{"formula": "Na2CrF4", "sg": "P2_1/c, #14", "xc": "r2SCAN+U fit to orders, mean field", "mean-field TC from exchange constants fitted to the energies of magnetic configurations [K]": 16}